crystal, space group, functional, remark, net spin moment [μB per atom]
CsRh2P2, I4/mmm, r2SCAN meta-GGA, -, 0.00
VSeS, R3m, r2SCAN+rVV10, the magnetic order is undecided, 0.33
MgTaPd6, P4/mmm, r2SCAN meta-GGA, -, 0.00
La2GeS, R-3m, r2SCAN meta-GGA, -, 0.00
Li4Mg, R-3m, r2SCAN meta-GGA, -, 0.00
Hf2Co3Si4, Pbcn, r2SCAN meta-GGA, -, 0.00
Ho2InSe, P4/nmm, r2SCAN meta-GGA, 4f moments left out, 0.00
Dy3CuSnSe7, P63, r2SCAN+rVV10, 4f moments left out, 0.00
Ti4MnSb2, I4/mcm, r2SCAN meta-GGA, -, 0.13
Ba8GeW16O51(TeO3)7, Cm, r2SCAN meta-GGA, -, 0.00
ZrPt3, P6_3/mmc, r2SCAN meta-GGA, -, 0.00
MnMoSeO6, P21212, r2SCAN+U+rVV10, -, 0.00
Ca2NiRh3, R-3m, r2SCAN meta-GGA, -, 0.00
lyonsite-type Li2Zn2Mo3O12, -, r2SCAN+U, -, 0.00
IrSn3S, C2/c, r2SCAN+rVV10, -, 0.00
Bi3In5Se12, Ia-3d, HSEsol, -, 0.00
MoAl31Sb8As24, Cm, r2SCAN+rVV10, -, 0.00
LuPt3B, P4mm, r2SCAN meta-GGA, -, 0.00
Zr2Fe2Co15, R-3m, r2SCAN meta-GGA, -, 1.54
AgPd2Se3, P-3m1, r2SCAN+rVV10, -, 0.00
Zr2Te, C2/m, r2SCAN meta-GGA, -, 0.00
InNb3O9, C2/c, r2SCAN+rVV10, -, 0.00
Cu3HfTe4, P-43m, r2SCAN meta-GGA, -, 0.00
FeSe, I4/mmm, r2SCAN+rVV10, -, 0.00
SrCu2Al3, Cmcm, r2SCAN meta-GGA, -, 0.00
HfTi2N4, Cmcm, DFT (PBEsol), -, 0.00
SnO(SO4), C2/c, r2SCAN meta-GGA, -, 0.00
6R-tantalum disulfide, R3m, r2SCAN+rVV10, the magnetic order is undecided, 0.08
La15ScGa16O48, R32, HSE06 hybrid DFT, -, 0.00
LaGa, C2/m, r2SCAN+rVV10, -, 0.00
CaCu6Si2, P4/mmm, r2SCAN meta-GGA, -, 0.00
K2BaMg(PO4)2, P-3m1, HSE06 hybrid DFT, -, 0.00